crystal  functional  D(E) averaged from about 0.2 eV below to about 0.2 eV above E_F [states/eV per atom]  spin polarization around the Fermi energy [%]  largest single-site spin moment (m_max) [Bohr magnetons]  measured
rock-salt uranium antimonide  HISS  0.071  78.26  2.841  ordered moment 2.82 μB (rock-salt, for U, neutron scattering)